Simulation summary

crystal  symmetry  method  smallest first-neighbour distance of potassium [angstrom]  maximum first-shell bond length around potassium [angstrom]
K2Ga2As3  P21/c  HSE06  3.153  3.683